First-principles data

tetragonal Cs2K2OAt2 (#139) by PBE0 (remark: without LO-TO splitting) => highest-frequency Γ mode without LO–TO splitting 267 1/cm
orthorhombic ordered Ge0.75Si0.25 (#51) by GFN1-xTB (tight binding) (remark: without LO-TO splitting) => highest-frequency Γ mode without LO–TO splitting 323 1/cm
orthorhombic MoNi (#51), at the lattice parameters of MoIr by HSEsol (remark: without LO-TO splitting) => highest-frequency Γ mode without LO–TO splitting 181 1/cm
cubic ZrAu2Ga (#225) by PET-OMat-S (machine-learned potential) (remark: without LO-TO splitting) => highest-frequency Γ mode without LO–TO splitting 133 1/cm